r²SCAN predicts that substitutional Al on Si site 1 (3 Ti, 2 Ge and 1 Si neighbors) in plane 1 of the amorphous Ti0.62(Si,Ge)0.38/Si0.5Ge0.5 interface (sample 3) has a dopant-induced volume change of 3.81 Å³, an E_res after dopant removal of 0.00046 eV and an absolute value of the volume change that persists after the dopant is removed of 0.0063 Å³.
r2SCAN (VASP, relaxed, k points: 4, spin orbit: False) gives a-Ti0.50Si0.50/Si interface model 15 with Sb_Si in plane 3 (site 4, 4 Si in the first shell) a segregation energy ΔE_seg vs. bulk of -0.64 eV, a change in electron Schottky barrier height of -0.420 eV and a dopant-induced volume change of 7.39 Å³.
r2SCAN (VASP, four layers) predicts that oxygen on Pd(111) at +1.5% strain has an E_ads(O) at 1/4 ML of -1.68 eV and a differential O adsorption energy from 1/4 to 1/2 ML of -0.91 eV.
BEEF-vdW (VASP, free layers: 3, k points: 12, layers: 6) gives oxygen on V(110) at -3% strain an E_ads(O) at 1/4 ML of -4.82 eV and a differential O adsorption energy from 1/4 to 1/2 ML of -4.02 eV.
r²SCAN predicts that a Cu Σ3(112) grain boundary with a vacancy at the loose site (2-fold supercell) has an average segregation energy per defect of -0.141 eV, an EGB of 1.208 J m⁻² and a grain boundary expansion of 0.432 Å.
the mean of r2SCAN and BEEF-vdW predicts that O2 on 1 ML Pd/Pt(111) at an oxygen coverage of 1/2 ML has an Ea for O2 dissociation of 1.66 eV, a ΔE for dissociative adsorption of O2 of 0.53 eV and an initial work function before O2 adsorbs of 6.39 eV.
BEEF-vdW (VASP, free layers: 3, k points: 12, layers: 6, spin orbit: False) predicts that atomic oxygen on the Ir monolayer supported on Cu(111) at a strain of +6% has an E_ads(O) at 1/4 ML of -1.95 eV and an O–surface stretching frequency at 1/4 ML of 513 cm^-1.
HSE gives O hopping along O-Ge(for Si⁴⁺)-O in amorphous SiO2, model E (around 14: Si-O-Si 117° and 120°) at -5.0% strain an Em of 1.58 eV.